Simulation summary

Q: What does r2SCAN+rVV10 with HSE06 band edges give for SrWO4(101) on a SrZn2As2(10-11) substrate?
A: The valence offset (film less substrate) is -4.66 eV and the conduction offset (film less substrate) is 0.20 eV.

Task: estimate the r2SCAN with HSE06 band edges result for crystalline W3Mg on amorphous HfSiO4 (remark: a learned potential made the glass; doubtful).
Answer: hole barrier 4.545 eV